Ga₅Gd₃O₁₂ garnet, silver at an interstitial site (Agᵢ) | r2SCAN | volume that one added Ag atom takes up: 26.8 Å³ | change of the cell's net moment with one Ag atom added: 0.93 μB
Ti₆BaO₁₃ (P-1), silver at an interstitial site (Agᵢ) | r2SCAN | volume that one added Ag atom takes up: 21.1 Å³ | change of the cell's net moment with one Ag atom added: 0.95 μB
BeCd₃Se₄ (P-43m), silver at an interstitial site (Agᵢ) | r2SCAN+rVV10 | volume that one added Ag atom takes up: 14.7 Å³ | change of the cell's net moment with one Ag atom added: 0.92 μB
CdZn4Te4Se (Imm2), interstitial Ag | r2SCAN+rVV10 | volume that one added Ag atom takes up: 21.2 Å³ | change of the cell's net moment with one Ag atom added: 0.00 μB